Computed values

With r²SCAN+rVV10, we obtain for Y$_2$BiTe$_4$ in Imma, No. 74 a density of 6.17 g/cm³, an energy above competing phases of 115 meV/atom, a cohesive energy of 4.19 eV/atom and a states at Fermi level of 0.39 per eV per atom. Calculations on Sc$_2$HfSe$_6$ in P$\bar{3}$1m, No. 162 with r²SCAN+rVV10 yield a density of 5.57 g/cm³, an energy above competing phases of 161 meV/atom, a cohesive energy of 4.94 eV/atom and a states at Fermi level of 0.49 per eV per atom. Calculations on Ta$_5$Sn$_2$Ge in I4/mcm, No. 140 with r²SCAN+rVV10 yield a density of 13.73 g/cm³, an energy above competing phases of 192 meV/atom, a cohesive energy of 6.54 eV/atom and a states at Fermi level of 0.37 per eV per atom. Calculations on PdPtGa$_2$ in P$\bar{3}$m1, No. 164 with r2SCAN yield a density of 10.87 g/cm³, a cohesive energy of 4.48 eV/atom and a states at Fermi level of 0.24 per eV per atom. With PBEsol, we obtain for Mg$_2$NiCuGeP in Pmm2, No. 25 a density of 5.06 g/cm³, an energy above competing phases of 40 meV/atom and a states at Fermi level of 0.40 per eV per atom. Calculations on ZnSb2 in P43212 with r²SCAN+rVV10 yield a density of 6.39 g/cm³ and a cohesive energy of 2.41 eV/atom. Calculations on Lu$_4$HfTi$_3$O$_{14}$ in Cc, No. 9 with r²SCAN+U yield a density of 7.93 g/cm³. Calculations on Ba12PdAu6 in R-3 with r2SCAN yield a density of 5.89 g/cm³, an energy above competing phases of 21 meV/atom, a cohesive energy of 3.16 eV/atom and a states at Fermi level of 0.79 per eV per atom. Calculations on NiAlSi in P4$_2$/mmc, No. 131 with r2SCAN yield a density of 4.58 g/cm³, an energy above competing phases of 28 meV/atom, a cohesive energy of 4.80 eV/atom and a states at Fermi level of 0.25 per eV per atom. Calculations on CsSi$_2$ in P$\bar{3}$m1, No. 164 with optB86b-vdW yield a density of 3.69 g/cm³, an energy above competing phases of 78 meV/atom and a states at Fermi level of 0.34 per eV per atom. Calculations on LiAgSb2Se4 in P21/m with r2SCAN yield a density of 5.31 g/cm³, an energy above competing phases of 8 meV/atom and a cohesive energy of 2.93 eV/atom. With r²SCAN+rVV10, we obtain for NbNi$_4$P$_{16}$ in C2/c, No. 15 a density of 4.45 g/cm³, an energy above competing phases of -6 meV/atom, a cohesive energy of 4.34 eV/atom and a states at Fermi level of 0.30 per eV per atom. Calculations on Ba4CaTiNb2O12 in R-3m with r2SCAN yield a density of 5.93 g/cm³, an energy above competing phases of 8 meV/atom and a cohesive energy of 6.37 eV/atom. Calculations on Nb2TcSe in P4/nmm with r2SCAN yield a density of 8.31 g/cm³, a cohesive energy of 5.88 eV/atom and a states at Fermi level of 0.78 per eV per atom. Calculations on MnFeRu2Ga2 in P-3m1 with r2SCAN yield a density of 9.35 g/cm³, an energy above competing phases of 63 meV/atom, a cohesive energy of 4.60 eV/atom and a states at Fermi level of 0.41 per eV per atom. Calculations on TiNbN in P4/mmm, No. 123 with PBEsol yield a density of 7.00 g/cm³, an energy above competing phases of 129 meV/atom and a states at Fermi level of 0.68 per eV per atom.